BaYLiTe3 in P21/m, #11 by PET-MAD-S 1.6+D3(BJ) (machine-learned potential) → volume 33.3 Å³/atom
Fe3Ni in Cmmm by DFT-PBEsol → formation energy 0.02 eV/atom
ordered Mg0.8Zn0.2S in R3m, #160, +1.5% uniaxial deformation along [11-20] by LAK → computed smallest direct gap 3.622 eV
BaSrCuP2 in Cmc21, #36, (001) in-plane biaxial strain of -1% by DFT-r2SCAN → computed band gap 0.00 eV
MoCr3 in Cmcm, #63 by DFT-r2SCAN (remark: doubtful: it includes the strain energy of another functional's geometry) → formation energy 0.29 eV/atom
Hf2Ti3Fe in R-3m, #166 by MACE-MPA-0 (machine-learned potential) → volume 17.1 Å³/atom
BeMg3S4 in I-42m, #121 by DFT-PBEsol → formation energy -1.30 eV/atom
MgSr in Pm-3m by DFT (LDA) → volume 33.5 Å³/atom